Computed values

[ωB97M-V//r2SCAN+rVV10] dried a-SiO₂ with strained, exposed Si sites and 1.4 free OH/nm², tetrakis(dimethylamido)hafnium adsorbed on a full inhibitor layer of aniline (bound by aniline → C6H6N* + H*; 1.4 per nm²), surface cell area 1.45 nm² (remark: not checked against measurements; one patch of a glass that a learned potential made; the slab has a lower form): adsorption energy of the intact molecule, negative when bound = -2.09 eV
[r2SCAN+rVV10] clean W(110), reaction MoF6 → MoF5* + F* at a full inhibitor layer of butanethiol (bound by BuSH → C4H9S* + ½ H2; 6.1 per nm²), surface cell area 1.48 nm² (remark: not checked against measurements; from a constrained structure, not a true saddle; other bonds change too; the inhibitors move aside, over an unknown barrier; the top may be a constrained point on the way into the layer): ETS − E(separated reactants) = 0.16 eV, transition-state energy difference between the inhibited and uninhibited surfaces (inhibited − uninhibited, each at its best site) = 3.40 eV
[r2SCAN+rVV10] clean Ru(0001), reaction [C2H3O2]* + HfCp2Me2 → Me* + [C2H3O2]Hf(C5H5)2Me* (HfCp2Me2 = bis(cyclopentadienyl)dimethylhafnium) at a full inhibitor layer of acetic acid (bound by AcOH → C2H3O2* + ½ H2; 7.6 per nm²), less one molecule per cell,, surface cell area 1.57 nm² (remark: an unconfirmed saddle): QTAIM charge of the reacting Ru atom at the transition state = 0.04 e, QTAIM charge of the reacting O atom at the transition state = -1.30 e, QTAIM charge of the reacting Hf atom at the transition state = 2.23 e, QTAIM charge of the reacting C atom at the transition state = -0.38 e
[rev-vdW-DF2//r2SCAN+rVV10] TiN(111) with a full monolayer of O at the next-layer N lattice sites and 1/3 ML H bonded to O, reaction O-H* + Mo(C6H6)2 → O-Mo(C6H6)(C6H6·H)*, surface cell area 0.93 nm² (remark: r2SCAN+rVV10 missed its lab check on barriers; a lower path may exist; a structure isn't fully relaxed; the path was followed in a higher electronic state): ETS − E(separated reactants) = 1.02 eV
[optB88-vdW//r2SCAN+rVV10] amorphous MoO₃, OH coverage 4.1 nm⁻² (native MoOx model), reaction O-H* + Ru(EtCp)2 → O-Ru(EtCp)* + EtCpH (Ru(EtCp)2 = bis(ethylcyclopentadienyl)ruthenium) at a full inhibitor layer of aniline (bound by aniline + OH* → C6H6N* + H2O; 2.7 per nm²), surface cell area 1.46 nm² (remark: not checked against measurements; a surface atom is drawn up, over an unknown barrier; one patch of a glass that a learned potential made): reaction energy with the products still adsorbed, referenced to the separated reactants = 0.27 eV, overall energy change of reaction from isolated reactants to isolated products = 1.29 eV
[rev-vdW-DF2//r2SCAN+rVV10] bare TiC(100), tetrakis(dimethylamido)hafnium adsorbed, 1.21 nm² cell (remark: not checked against measurements): adsorption energy of the intact molecule, negative when bound = -2.31 eV
[transition-state theory on r2SCAN+rVV10 (no better than guessing on published processes)] bare Ru(0001) versus amorphous Si2N2O with 1.7 NH2, 3.4 OH and 3.4 NH per nm², initial uptake of (1-ethyl-1,4-cyclohexadiene)(ethylbenzene)ruthenium with no inhibitor, P_prec = 10 Pa (remark: this method missed its lab check on sticking probabilities; first steps on ideal surfaces, not a film's selectivity; one patch of a glass that a learned potential made; the limits are for a further step that takes 1 s or no time; the slab has a lower form; this approach missed its lab check on selectivity; uptake on Ru(0001) may be too high; uptake on Si2N2O may be too low): lower limit of log10 r_uptake(Ru(0001)) − log10 r_uptake(Si₂N₂O) at 150 °C = 13.5, lower limit of log10 r_uptake(Ru(0001)) − log10 r_uptake(Si₂N₂O) at 250 °C = 12.3, lower limit of log10 r_uptake(Ru(0001)) − log10 r_uptake(Si₂N₂O) at 350 °C = 11.4, upper limit of log10(R_Ru(0001)/R_Si₂N₂O) for uptake at 150 °C = 15.8, upper limit of log10(R_Ru(0001)/R_Si₂N₂O) for uptake at 250 °C = 16.6, upper limit of log10(R_Ru(0001)/R_Si₂N₂O) for uptake at 350 °C = 17.2
[transition-state theory on ωB97M-V//r2SCAN+rVV10] amorphous HfO2 with 6.7 OH per nm², reaction [C4H9S]* + Y(MeCp)3 → MeCp* + [C4H9S]Y(MeCp)2 (Y(MeCp)3 = tris(methylcyclopentadienyl)yttrium) at a full inhibitor layer of butanethiol (bound by BuSH + OH* → C4H9S* + H2O; 3.3 per nm²), less one molecule per cell,, 1.19 nm² cell, gas at 10 Pa (remark: not checked against measurements; from a constrained structure, not a true saddle; one patch of a glass that a learned potential made; the constraint may raise the top; the products lie above the transition state; the separated products may be too high; with estimated vibrations): log₁₀ of the net reaction rate per surface site (s⁻¹) at 150 °C, side reactions ignored = -21.2, log₁₀ of the net reaction rate per surface site (s⁻¹) at 250 °C, side reactions ignored = -13.4, log₁₀ of the net reaction rate per surface site (s⁻¹) at 350 °C, side reactions ignored = -10.2
[transition-state theory on rev-vdW-DF2//r2SCAN+rVV10] hydroxylated w-ZnO(0001) with 5.6 bridging OH nm⁻², reaction MoCl5 → MoCl4* + Cl* at a full inhibitor layer of aniline (bound by aniline + OH* → C6H6N* + H2O; 4.9 per nm²), less one molecule per cell,, A = 1.44 nm², P = 10 Pa (remark: not checked against measurements; from a constrained structure, not a true saddle; in the adsorbed product the ligand only bridges to the surface; other bonds change too; the inhibitors move aside, over an unknown barrier; the polar slab has an unscreened field; the top may be a constrained point on the way into the layer; the top of the way in, as none of the reaction's own was located; with estimated vibrations): log10 of the backward rate constant (s⁻¹) at 400 °C = 10.0
[rev-vdW-DF2//r2SCAN+rVV10] wurtzite CoO(0001) with 5.7 bridging OH per nm² (a model of cobalt's native oxide), HfCl4 adsorbed on a full inhibitor layer of (dimethylamino)trimethylsilane (bound by SiMe3(NMe2) + H* → SiC3H9* + C2H7N; 2.8 per nm²), less one molecule per cell,, 1.40 nm² cell (remark: not checked against measurements; this method nearly closes the oxide's gap): adsorption energy of the intact molecule, negative when bound = -2.97 eV
[transition-state theory on optB88-vdW//r2SCAN+rVV10] clean Mo(110), reaction [C6H5N]H* + InCp → [C6H5N]In* + CpH (InCp = (cyclopentadienyl)indium) at a full inhibitor layer of aniline (bound by aniline → C6H6N* + ½ H2; 2.6 per nm²), A = 1.54 nm², P = 10 Pa (remark: not checked against measurements; an unconfirmed saddle; with estimated vibrations): Arrhenius activation energy for reaction from the adsorbed state (250 °C) = 1.50 eV, log10 of the rate constant from the adsorbed state in s⁻¹ at 250 °C = -2.3, log10 of the backward rate constant (s⁻¹) at 250 °C = 5.3, decadic logarithm of the reaction probability per incident molecule at 250 °C = -13.5
[rev-vdW-DF2//r2SCAN+rVV10] clean Cu(111), reaction HfCp(OMe)3 → Hf(C5H5)(OMe)2* + OMe* (HfCp(OMe)3 = (cyclopentadienyl)trimethoxohafnium) at a full inhibitor layer of acetic acid (bound by AcOH → C2H3O2* + ½ H2; 6.7 per nm²), less one molecule per cell,, surface cell area 1.48 nm² (remark: not checked against measurements; the inhibitors move aside, over an unknown barrier): ETS − E(separated reactants) = 0.56 eV, activation barrier relative to the adsorbed state = 1.19 eV, transition-state energy difference between the inhibited and uninhibited surfaces (inhibited − uninhibited, each at its best site) = 0.73 eV, reaction energy with the products still adsorbed, referenced to the separated reactants = -0.53 eV
[transition-state theory on r2SCAN+rVV10] amorphous Ta2O5 with 4.7 OH per nm², reaction Mo(MeCp)(CO)2(NO) → Mo(CO)2(NO)* + MeCp* (Mo(MeCp)(CO)2(NO) = dicarbonyl(methylcyclopentadienyl)(nitrosyl)molybdenum), 1.27 nm² cell, gas at 10 Pa (remark: this method missed its lab check on sticking probabilities; one patch of a glass that a learned potential made; the saddle may be that of another motion; the slab has a lower form; with estimated vibrations): log10 A (s⁻¹), reaction from the adsorbed state, 250 °C = 13.2, log10 of the rate constant from the adsorbed state in s⁻¹ at 250 °C = -3.8
[r2SCAN+rVV10] bare cubic TaN(100), distorted, reaction Hf(NMe2)4 → C8H23HfN4* + H* (by C-H scission, with the H going to the surface's N; Hf(NMe2)4 = tetrakis(dimethylamido)hafnium), 1.54 nm² cell (remark: the ideal slab's distortion is peculiar to this cell): QTAIM charge of the reacting Ta atom at the transition state = 1.82 e, QTAIM charge of the reacting N atom at the transition state = -1.73 e, QTAIM charge of the reacting C atom at the transition state = -0.07 e, QTAIM charge of the reacting H atom at the transition state = 0.35 e
[transition-state theory on HSE06-D3(BJ)//r2SCAN+rVV10] amorphous Al₂O₃ surface bearing 7.2 OH groups per nm², reaction O-H* + Ru(EtCp)(dmpd) → O-Ru(dmpd)* + EtCpH (Ru(EtCp)(dmpd) = (2,4-dimethylpentadienyl)(ethylcyclopentadienyl)ruthenium), A = 1.11 nm², P = 10 Pa (remark: r2SCAN+rVV10 missed its lab check on sticking probabilities; crowded by its periodic images; one patch of a glass that a learned potential made; the slab has a lower form): log10 of the rate constant from the adsorbed state in s⁻¹ at 250 °C = -5.4
[r2SCAN+rVV10] AlN(0001), with NH2 on three in four of the top Al atoms and NH3 on the rest, carrying the product of N-H* + Ru(acac)2(CO)2 → N-Ru(acac)(CO)2* + Hacac, H2 adsorbed, surface cell area 1.00 nm² (remark: the polar slab has an unscreened field; the precursor's own reaction is doubtful): shortest hydrogen–nitrogen distance, from the molecule to the surface = 2.73 Å, q_Bader of the adsorbed molecule = -0.01 e
[HSE06-D3(BJ)//r2SCAN+rVV10] amorphous InGaZnO₄ surface bearing 6.9 OH groups per nm², reaction Ru(PhEt)(Et-chd) → Ru(PhEt)* + Et-chd (Ru(PhEt)(Et-chd) = (1-ethyl-1,4-cyclohexadiene)(ethylbenzene)ruthenium), surface cell area 1.16 nm² (remark: r2SCAN+rVV10 missed its lab check on barriers; a lower path may exist; crowded by its periodic images; one patch of a glass that a learned potential made; the saddle may be that of another motion; the slab has a lower form): activation barrier relative to the adsorbed state = 1.68 eV
[r2SCAN+rVV10] hydroxylated m-ZrO₂(1̄11) with 4.5 nm⁻² bridging OH, after O-H* + MoO₂Br₂ → O-MoO₂Br* + HBr, H2 adsorbed, surface cell area 1.33 nm²: shortest hydrogen–zirconium distance, from the molecule to the surface = 2.56 Å, q_Bader of the adsorbed molecule = 0.01 e
[transition-state theory on r2SCAN+rVV10] amorphous Si3N4 with 4.3 NH2 and 4.3 NH per nm², carrying the product of N-H* + CoCp2 → N-Co(C5H5)* + CpH, H2 adsorbed, surface cell area 1.16 nm² (remark: not checked against measurements; a bond of the adsorbed molecule is much longer than in the gas; includes a rearrangement of the surface; one patch of a glass that a learned potential made; the precursor's own reaction is doubtful; the reference surface relaxed to a lower form; the slab has a lower form): activation energy for molecular desorption from the Arrhenius equation at 250 °C = 0.28 eV, log10 of the pre-exponential factor for molecular desorption in s⁻¹ at 250 °C = 15.7, decadic logarithm of the molecular desorption rate constant in s⁻¹ at 150 °C = 12.3, decadic logarithm of the molecular desorption rate constant in s⁻¹ at 250 °C = 13.0
[rev-vdW-DF2//r2SCAN+rVV10] Si0.5Ge0.5(100)-(2×1), with one H on each dimer atom, reaction Si-H* + SiH3Cl → Si-Cl* + SiH4, 1.22 nm² cell (remark: not checked against measurements; one random arrangement of the alloy): reaction energy with the products still adsorbed, referenced to the separated reactants = -0.26 eV, overall energy change of reaction from isolated reactants to isolated products = -0.11 eV, by-product desorption energy = 0.15 eV
[transition-state theory on r2SCAN+rVV10] disordered RuO₂/Ru(0001) with 3.8 OH nm⁻², a stand-in for ruthenium's native oxide, reaction Ru(EtCp)2 → C14H17Ru* + H* (by C-H scission; Ru(EtCp)2 = bis(ethylcyclopentadienyl)ruthenium) at a full inhibitor layer of (dimethylamino)trimethylsilane (bound by SiMe3(NMe2) + H* → SiC3H9* + C2H7N; 2.5 per nm²), A = 1.57 nm², P = 10 Pa (remark: not checked against measurements; a product has no bond to the surface, and might desorb; from a constrained structure, not a true saddle; one patch of a glass that a learned potential made; the product can fall back, so it assumes a further step that takes 1 s; with estimated vibrations): log₁₀ of the net reaction rate per surface site (s⁻¹) at 150 °C, side reactions ignored = -30.1, log₁₀ of the net reaction rate per surface site (s⁻¹) at 250 °C, side reactions ignored = -27.1, log₁₀ of the net reaction rate per surface site (s⁻¹) at 350 °C, side reactions ignored = -25.1
[HSE06-D3(BJ)//r2SCAN+rVV10] hydroxylated hexagonal La2O3(0001), with 10.0 OH per nm², reaction [C6H6N]* + Ru(EtCp)2 → EtCp* + [C6H6N]Ru(EtCp) (Ru(EtCp)2 = bis(ethylcyclopentadienyl)ruthenium) at a full inhibitor layer of aniline (bound by aniline + OH* → C6H6N* + H2O; 3.3 per nm²), less one molecule per cell,, 1.20 nm² cell (remark: not checked against measurements; from a constrained structure, not a true saddle; the constraint may raise the top; the slab has a lower form; the surface has many forms, and lower ones may exist; the true top may be higher): ETS − E(separated reactants) = 3.41 eV, activation barrier relative to the adsorbed state = 4.47 eV
[r2SCAN+rVV10] SiC (4H polytype, (0001) surface, one OH bound to each top Si), bis(ethylbenzene)molybdenum adsorbed, surface cell area 0.98 nm² (remark: an electron probably moves on adsorption; on the hexagonally stacked one of this polytype's two terraces): difference in cell dipole moment, after minus before adsorption (positive if its positive end points outward) = 0.04 e Å, ΔE_ZPE of adsorption = 0.03 eV, adsorption entropy from harmonic vibrational frequencies at 250 °C and 1 bar = -196 J/(mol K)
[optB88-vdW//r2SCAN+rVV10] amorphous TiO₂ surface bearing 4.1 OH groups per nm², reaction Ru(acac)2(CO)2 → Ru(acac)(CO)2* + acac* (Ru(acac)2(CO)2 = bis(acetylacetonato)dicarbonylruthenium), surface cell area 1.46 nm² (remark: not checked against measurements; one patch of a glass that a learned potential made): ΔEr for forming the adsorbed products from the non-interacting reactants, with the surface annealed = -1.16 eV